Calculated properties

Formula	System	Method	Result
GaN	freestanding sheet	SevenNet-0 (machine-learned potential)	mean in-plane Young's modulus of the sheet 81.68 N/m
tetragonal ZnF$_2$	under uniaxial strain of +3% in the [001] direction	DFT (LDA)	mean electron effective mass 0.42 electron masses